First-principles data

Ga2Mn2Si (0001) (No. 164) (thickness t = 5.0 Å) was studied in DFT-HSE06 (remark: doubtful: it includes the strain energy of another functional's geometry), where its surface energy σ equals 0.89 J/m². CsPrS2 (11-20) (No. 166) (thickness t = 4.2 Å) was studied in DFT-PBEsol, where its ionization potential (IP) equals 3.10 eV. F6MgRa2 (No. 139) was studied in DFT-PBEsol, where its electron band mass equals 0.40 m0. Within r2SCAN+SOC, BiFeSc4 (No. 15) is found to have a DOS within ~0.4 eV of EF of 0.810 states/eV per atom.